Compound, System, Functional, Remark, "Log10 of the net rate per site in s⁻¹, ignoring competing reactions (150 °C)", "Log10 of the net rate per site in s⁻¹, ignoring competing reactions (250 °C)", "Log10 of the net rate per site in s⁻¹, ignoring competing reactions (350 °C)"
amorphous SiO2 with 4.1 OH per nm², "reaction O-[C3H9Si]* + Zr(NMe2)4 → O-Zr(NMe2)3* + [C3H9Si]NMe2 (Zr(NMe2)4 = tetrakis(dimethylamido)zirconium) at a full inhibitor layer of (dimethylamino)trimethylsilane (bound by SiMe3(NMe2) + H* → SiC3H9* + C2H7N; 2.8 per nm²), 1.45 nm² cell, gas at 10 Pa", transition-state theory on rev-vdW-DF2//r2SCAN+rVV10, not checked against measurements; one patch of a glass that a learned potential made; the slab has a lower form; with estimated vibrations, -27.5, -23.5, -20.7
amorphous HfO2 with 6.7 OH per nm², "reaction Hf(NEtMe)4 → HfC12H32N4(H)* (in which the surface's O-H bond parts, with what it took from the surface in brackets; Hf(NEtMe)4 = tetrakis(ethylmethylamido)hafnium) at a full inhibitor layer of acetylacetone (enol) (bound by Hacac + OH* → C5H7O2* + H2O; 3.3 per nm²), 1.19 nm² cell, gas at 10 Pa", transition-state theory on rev-vdW-DF2//r2SCAN+rVV10, "not checked against measurements; a product has no bond to the surface, and might desorb; crowded by its periodic images; one patch of a glass that a learned potential made; the product can fall back, so it assumes a further step that takes 1 s; with estimated vibrations", -29.2, -27.5, -26.3